Simulation summary

Within optB88-vdW//rev-vdW-DF2, HCOO adsorbed on Ir(211) precovered with 1.6 (EtCp) per nm² (1.82 nm² cell) (remark: the same calculation in rev-vdW-DF2 missed its lab check on clean surfaces; the clean surface's cell may differ in width) is found to have a change in adsorbate binding energy from the clean surface (positive = weakened, negative = strengthened) of -0.01 eV.
Ru(CH2CHCH2)2(cod) adsorbed on Ru(0001) precovered with 7.5 O per nm² (1.59 nm² cell, cod: 1,5-cyclooctadiene) was studied in rev-vdW-DF2 (remark: this method missed its lab check on clean surfaces; it may split as it lands), where its change in adsorbate binding energy from the clean surface (positive = weakened, negative = strengthened) equals -0.03 eV.